DFT results

We ran PBE on Zr₂Ge₂TeO (P4mm) and found that its volume is 19 Å^3/atom.